Simulation summary

Q: What does r2SCAN with a full core hole give for an O atom (neighbours Ga at 1.85 Å (which has 4 O), Zn at 1.87 Å (3 O), Ga at 2.13 Å (5 O), In at 2.28 Å (6 O)) in low-density non-crystalline InGaZnO₄ (mass density 5.53 g/cm³) (quenched sample no. 3, free of defects, convolved with a 1 eV broadening function, energies calibrated on the observed peak of ZnO) (remark: not checked against measurements; a learned potential made the glass)?
A: The O K-edge XANES peak height (absolute cross section, peak 1 of 2) is 1.18 Mb and the cross section at the 2nd of 2 maxima in the O K-edge NEXAFS is 0.93 Mb.

Q: What does ωB97M-V//ωB97X-D3(BJ) (ωB97X-V for some structures) give for a reaction intermediate of MoF₅ + Al(CH₃)₂Cl → MoClF₄ + Al(CH₃)₂F (ligand exchange, gas phase) (doublet, with both the old and the new bonds) (remark: not checked against measurements)?
A: The H(298 K) − ΣH(free reactants, 298 K) is -147.6 kJ mol⁻¹.

Task: estimate the ωB97M-V with measured sublimation enthalpies result for the reaction MoF5(g) + 5/2 H2(g) → Mo(s) + 5 HF(g) (remark: this method missed its lab check).
Answer: heat of reaction at 298 K (ΔH) -0.63 eV

Task: estimate the PBEsol result for Hf₀.₅Zr₀.₅O₂ (polar orthorhombic Pca2₁) doped with Ba on 3.12% of the cation sublattice and charge-balanced by vacancies on 1.56% of O sites (coherently strained (001) film, -3% biaxial, disorder represented by one Zr₁₆Hf₁₅BaO₆₃ quasirandom cell, single ferroelectric domain, 1-axis long, 3-axis parallel to the fluorite-referenced polarization) (remark: not checked against measurements).
Answer: stiffness matrix element C44 88 GPa, stiffness matrix element C55 95 GPa and stiffness matrix element C66 136 GPa

Q: What does r2SCAN+rVV10 give for an anatase cell of 8 TiO₂ units with indium replacing 2 of the titanium atoms and 2 H in the interstices (space group P1, fully optimized lattice, most stable atomic arrangement found) (remark: not checked against measurements)?
A: The avg. bond distance for Ti is 1.938 Å, the minimum bond length around Ti is 1.839 Å, the effective co-ordination number of titanium is 5.6, the Δr_max(Ti) from the ideal site is 0.32 Å, the avg. bond distance for In is 2.140 Å and the minimum bond length around In is 2.047 Å.

Task: estimate the r2SCAN+rVV10 result for Ce-doped tetragonal Hf₀.₅Zr₀.₅O₂ (P42/nmc) with 6.25% of the cation sites substituted (coherent with the (111) plane of the polar phase at -2% biaxial strain, in its own most stable orientation, one SQS supercell (Hf₁₅Zr₁₅Ce₂O₆₄)) (remark: not checked against measurements; the tetragonal cell is distorted, and is tetragonal only on average).
Answer: minimum pseudocubic lattice parameter 5.129 Å, middle pseudocubic lattice parameter 5.136 Å and length of the longest pseudocubic cell edge 5.288 Å

Task: estimate the scalar-relativistic Hartree-Fock result for a pair of neutral Y and Cd atoms in vacuum (lowest electronic state found, relative to the separated-atom limit) (remark: not checked against measurements).
Answer: interatomic potential energy U(r) at r = 0.3 Å 11050.7 eV, interatomic potential energy U(r) at r = 0.35 Å 7576.9 eV, interatomic potential energy U(r) at r = 0.4 Å 5296.6 eV, interatomic potential energy U(r) at r = 0.45 Å 3741.8 eV, interatomic potential energy U(r) at r = 0.5 Å 2730.5 eV and interatomic potential energy U(r) at r = 0.6 Å 1568.5 eV

Q: What does scalar-relativistic ωB97M-V give for a pair of neutral Rh and Hf atoms in vacuum (lowest electronic state found, relative to the separated-atom limit) (remark: not checked against measurements; lacks spin-orbit coupling, which matters here)?
A: The interatomic potential energy U(r) at r = 1.8 Å is -2.174 eV and the interatomic potential energy U(r) at r = 2 Å is -4.002 eV.